First-principles data

| compound | symmetry | case | functional | mean phonon thermal conductivity κ_ph for 50 nm grains at 300 K from the Boltzmann transport equation with r2SCAN force constants and an altered mass for one atomic species [W m-1 K-1] |
|---|---|---|---|---|
| BaW6O12 | R-3 | temperature: 300, grain: 50, mass of: Ba, mass: 24.0 | Boltzmann equation in r2SCAN, with Ba's mass set to 24 | 2.68 |